First-principles data

rev-vdW-DF2 run on Zr(CH3O)(MeCp)2(CH2) adsorbed on Al-terminated D023-ZrAl3(110) finished: minimum adsorbate–surface Zr–Al distance = 3.05 Å, minimum adsorbate–surface C–Al distance = 2.04 Å, minimum adsorbate–surface O–Al distance = 1.88 Å, maximum Zr-C bond length within the adsorbate = 2.62 Å, largest C-C bond length inside the adsorbate = 1.50 Å, length of the Zr–O bond in the adsorbed state = 2.23 Å